Zr$_2$MoAu [Fm-3m], (001) in-plane biaxial strain of +1% | PET-OMat-S (machine-learned potential) | energy relative to the unstrained structure: 2.015 meV per atom | mean biaxial stress (tension positive): 1.684 GPa
MgZnSe2 [R3m], -3.6% biaxial strain in the (0001) plane, other dimensions held | PBEsol+U | energy relative to the unstrained structure: 27.16 meV per atom | mean biaxial stress (tension positive): -5.341 GPa
Pb$_2$CdSnSe$_4$ [R3m], -1.6% [0001] uniaxial strain | PBEsol | energy relative to the unstrained structure: 0.992 meV per atom | σ (uniaxial, tension positive): -0.743 GPa
LiNbO3-type ZnGeO3 [R3c], -2% uniaxial strain along [11-20] | LDA | energy relative to the unstrained structure: 3.861 meV per atom | σ (uniaxial, tension positive): -6.644 GPa
LaCu$_2$InO$_4$ [P-3m1], (0001) in-plane biaxial strain of -1.5% | r2SCAN | energy relative to the unstrained structure: 3.563 meV per atom | mean biaxial stress (tension positive): -2.409 GPa
RbTaF$_6$ [Fm-3m], +2% [001] uniaxial strain, lateral dimensions fixed | r2SCAN+D3(BJ)-ATM | energy relative to the unstrained structure: 1.110 meV per atom | σ (uniaxial, tension positive): 0.634 GPa
NiGe [P4/nmm], -3% biaxial strain in the (110) plane | PET-MAD-S 1.6 (machine-learned potential) | energy relative to the unstrained structure: 25.98 meV per atom | mean biaxial stress (tension positive): -11.54 GPa
Na$_3$H$_2$At [I4/mmm], (001) in-plane biaxial strain of -1% | r2SCAN+rVV10 | energy relative to the unstrained structure: 0.805 meV per atom | mean biaxial stress (tension positive): -0.682 GPa